DFT results

crystal  space group  system  method  density of states within about 0.2 eV of the Fermi energy [states/eV per atom]
CaIr2In2  I4/mmm  +1% uniaxial strain along [001]  WC  0.460